Computed values

the unimolecular decomposition of BH₃(NH₃)(g) to BH₂(NH₃)(g) and H(g) was studied in r²SCAN-D4//ωB97X-D3(BJ) (remark: not checked against measurements), where its energy required to break the bond at T = 0 K equals 4.11 eV.

Within transition-state theory on RPBE//r²SCAN+rVV10, the reaction SiH4(g) → SiH3* + H* (dissociative adsorption; SiH3 goes to the N atom and H to the Ga atom) at two bonded surface atoms (bare Ga and bare N) on clean (112̄0) surface of GaN (lateral cell area of 1.14 nm²) (remark: r2SCAN+rVV10 missed its lab check on barriers) is found to have a log10(rate/s⁻¹) per free site from the gas at 1 Torr, 700 °C of -0.8, a log10(rate/s⁻¹) per free site from the gas at 1 Torr, 900 °C of -0.3 and a log10(rate/s⁻¹) per free site from the gas at 1 Torr, 1100 °C of 0.2.

Within r2SCAN meta-GGA, an O atom (bonded to 2 In and 2 Zn; 3.90 Å from the defect) at an O vacancy holding two H (charge +2; as one H on metal and a hydroxyl; the missing O was bonded to 3 In and 1 Zn; nearest metals Zn at 1.9 Å, In at 2.0 Å, In at 2.3 Å, In at 2.9 Å and Zn at 3.7 Å) in a-InGaZnO (In:Ga:Zn = 1:1:2) (remark: not checked against measurements; a learned potential made the glass; without the cell's charged background, about 0.2 eV higher per unit of positive charge; with the core hole its sign may differ) is found to have an O 1s XPS binding energy shift (initial-state approximation) referenced to the mean of all O sites in the defect-free film of 0.50 eV and an O 1s binding energy shift in the initial-state approximation, relative to the same atom without the defect of 0.07 eV.

1H-NbS₂ monolayer, free-standing, with one top-side S point vacancy and one Rh atom (at its most stable site) was studied in rev-vdW-DF2, where its height relative to the layer mid-plane (negative below) equals 1.05 Å, its Bader partial charge of rhodium equals -0.20 e, its Hirshfeld magnetic moment of Rh equals 0.00 μ_B, its total spin moment M_tot equals 0 μ_B, its d_min(Rh–S) equals 2.33 Å and its d_min(Rh–Nb) equals 2.49 Å.

Within HSE06 hybrid DFT, a Si dangling bond (backed by three O) with added H near the interface of SiO2 on Si(001) (model 4) (3.8 Å deep in a-SiO₂, measured from interface 1) (remark: one site in one model; a lower structure may be missing; this method missed its lab check) is found to have an E_bind of H (isolated-atom reference, positive = stable against loss of the atom), same charge 0 with and without the atom of 4.27 eV, a binding energy relative to an isolated H atom with the Fermi level at the Si valence band maximum (positive = bound) of 3.01 eV, a binding energy referenced to a single H atom in vacuum (Fermi level midway between the Si VBM and CBM, positive for exothermic binding) of 3.57 eV and a hydrogen binding energy referenced to the free atom for a Fermi level at the silicon conduction band edge (positive when bound) of 4.13 eV.

Within r²SCAN+rVV10//rev-vdW-DF2, the reaction MoO2N* → MoO2* + N* on Mo/N-terminated β-Mo2N(001) (remark: this method puts whole depositions too far uphill) is found to have a reaction energy with each species adsorbed separately of -0.39 eV.

Within rev-vdW-DF2 on r²SCAN+rVV10 geometries, one triplet O2 molecule in SiOCN glass (H atomic fraction 11%, model stoichiometry Si₄₀O₄₀N₁₈C₁₀H₁₄) (energetically preferred site in one glass model, centered 2.95 Å from the nearest atom of the unperturbed network, closest approach O–H at 2.54 Å) (remark: not checked against measurements; the glass is a bond-switching model; the search can miss sites where the gas takes an electron or reacts) is found to have a gas insertion energy E_ins (w.r.t. the free gas, negative for binding) of -0.28 eV.

Al(CH3)2Cp adsorbed on Al/Ir-terminated IrAl(110) was studied in RPBE//rev-vdW-DF2 (remark: the same calculation in rev-vdW-DF2 missed its lab check on binding energies), where its harmonic ΔG_ads at 200 °C, 10 Pa equals 0.47 eV, its harmonic ΔG_ads at 300 °C, 10 Pa equals 0.81 eV and its harmonic ΔG_ads at 400 °C, 10 Pa equals 1.15 eV.